Simulation summary

According to r2SCAN, GaCr₂Ti₂S₈ (Imm2, orthorhombic) has an average Bader charge of Ga of 1.34 e, an average Bader charge of Cr of 1.41 e, an average Bader charge of Ti of 1.77 e and an average Bader charge of S of -0.96 e.